Calculated properties

HfCo₄Pd (F4̄3m, #216) was studied in r2SCAN meta-GGA, where its ωp equals 3.74 eV, its r.m.s. Fermi speed equals 2.50 ×10⁵ m/s, its ρλ equals 12.1 ×10⁻¹⁶ Ω m² and its transport spin polarization equals 52 %. Within r2SCAN meta-GGA, Ba2MgAu4Ga3 (P-4m2) is found to have an ωp of 4.09 eV, a r.m.s. Fermi speed of 4.71 ×10⁵ m/s, a ρλ of 15.4 ×10⁻¹⁶ Ω m², a minimum plasma frequency of 4.05 eV, a maximum plasma frequency of 4.11 eV and a resistivity–mean free path product along the best axis of 14.2 ×10⁻¹⁶ Ω m². Nb2VRh9 (P4/mmm) was studied in r2SCAN meta-GGA, where its ωp equals 5.20 eV, its r.m.s. Fermi speed equals 5.39 ×10⁵ m/s, its ρλ equals 10.5 ×10⁻¹⁶ Ω m², its minimum plasma frequency equals 4.82 eV, its maximum plasma frequency equals 5.37 eV and its resistivity–mean free path product along the best axis equals 9.73 ×10⁻¹⁶ Ω m². Within r2SCAN meta-GGA, YIrGe (P6̄2m, #189) is found to have an ωp of 4.30 eV, a r.m.s. Fermi speed of 6.89 ×10⁵ m/s, a ρλ of 19.5 ×10⁻¹⁶ Ω m², a minimum plasma frequency of 1.59 eV, a maximum plasma frequency of 7.10 eV and a resistivity–mean free path product along the best axis of 7.56 ×10⁻¹⁶ Ω m².